Within BLYP, the neutral Se self-interstitial in NaCuMnSe2 [Cm] (30 atoms per supercell) is found to have a calculated widest gap near the Fermi level of 0.240 eV and a calculated gap between filled and empty levels of 0.240 eV.
Within r2SCAN+D4, a neutral I vacancy (site 2 of 2) in RbK2LaI6 [R3] (30 atoms per supercell, pure elements as reference) (remark: doubtful: it includes the strain energy of another functional's geometry) is found to have a formation energy of 3.9 eV.
Within DFT-r2SCAN, a neutral Co vacancy in Sc2Co6B [Fm-3m] (36 atoms per supercell, pure elements as reference) (remark: doubtful) is found to have a formation energy of -1.2 eV.
Within MACE-MPA-0 (machine-learned potential), a neutral Mg vacancy in ordered Ba1.5Ca0.5Mg [P4/mmm] (24 atoms per supercell, pure elements as reference) is found to have a formation energy of 0.5 eV.